| compound | symmetry | system | functional | remark | result |
|---|---|---|---|---|---|
| trigonal SnGeSe2 | P3m1 | - | AM05 | - | computed maximum gap around the Fermi energy 0.264 eV; computed E_gap (HOMO-LUMO) 0.264 eV |
| cubic InSr3O | Pm-3m | Cd substitutional on In, 1 in 8 | AM05 | - | average DOS within approximately ±0.4 eV of the Fermi level 0.624 states/eV per atom |
| trigonal PdRh2(0001) surface | P-3m1 | 19.8 Å film | HSE | doubtful: it includes the strain energy of another functional's geometry | surface energy 2.5 J m-2 |
| monoclinic magnesium metavanadate | C2/m | Ti substitutional on vanadium, 1 in 12 | HSE | - | total magnetic moment per cell 1 μB; largest local magnetic moment (spin contribution) 0.595 μB |